U2Re3Si in P63/mmc was studied in r²SCAN, where its formation energy equals -0.23 eV/atom. trigonal aluminum arsenate in P3121 was studied in r²SCAN, where its formation energy equals -2.17 eV/atom. When it is measured, the formation enthalpy is -1431.1 kJ/mol (298.15 K). MgCr(CO3)2 in P21/c was studied in r2SCAN+U+rVV10, where its formation energy equals -1.99 eV/atom. Within r²SCAN, orthorhombic Mo2PdCu in Pmma is found to have a formation energy of -0.01 eV/atom. Within r²SCAN, Sc4BN5 in Pca21 is found to have a formation energy of -1.93 eV/atom. Within r²SCAN, monoclinic Cd3NiCr8S16 in Cc is found to have a formation energy of -0.97 eV/atom. Within r²SCAN, orthorhombic SrRhAl in Imma is found to have a formation energy of -0.47 eV/atom. Within r²SCAN, hexagonal V9Os3Ir2B22 in P-6m2 is found to have a formation energy of -0.62 eV/atom.